Simulation summary

monoclinic ordered Mo₀.₅W₀.₅S₂ (Cm, No. 8), freestanding sheet, 1-layer slab; PBE+D3(BJ); ionization potential: 5.78 eV
monoclinic ordered W₀.₅Mo₀.₅S₁.₂₅Se₀.₇₅ (Cm, No. 8), freestanding sheet, 2-layer-thick film; HSE06@PBE (remark: doubtful); ionization potential: 5.11 eV